According to B2GP-PLYP-D3(BJ)//ωB97X-D3(BJ), the gas-phase dissociation SnCl4(thf) → SnCl4 + THF (thf: tetrahydrofuran) (remark: not checked against measurements) has a D_0 of 0.61 eV. According to B2GP-PLYP-D3(BJ)//ωB97X-D3(BJ), the gas-phase dissociation ZnMe(hfac) → ZnMe + hfac (hfac: hexafluoroacetylacetonato) (remark: not checked against measurements) has a D_0 of 4.64 eV. At the B2GP-PLYP-D3(BJ)//ωB97X-D3(BJ) level, the gas-phase dissociation GeHEt3 → GeEt3 + H (remark: not checked against measurements) shows a D_0 of 3.55 eV. At the PBE0-D3(BJ)//ωB97X-D3(BJ) level, SiH₂(OH₂) → SiH₂ + H₂O (gas phase) (remark: not checked against measurements) shows a D_0 of 0.64 eV.